The recoil ejection of Ga from the surface of bare GaAs(110) slab (kick 25° from the outward normal at a random open azimuth to the Ga atom, which has 3 Ga-As bonds to the surface and lies 0.66 Å below the highest atom, 1.35 nm² cell at 0 K) was studied in r²SCAN, where its pre-kick mean Ga-As bond length to the surface equals 2.42 Å, its Bader charge on the kicked Ga atom before the kick equals 0.64 e and its pre-recoil average Bader net charge of the arsenic atoms bonded to it equals -0.64 e.